Simulation summary

* α-cristobalite SiO2(101) with 4.9 OCH3 per nm², band of the symmetric C-H stretch of CH3 bonded to O (8 modes per cell), 1.6 nm² cell: PBEsol (remark: not checked against measurements) infrared intensity per cell for polarization perpendicular to the surface 130 km/mol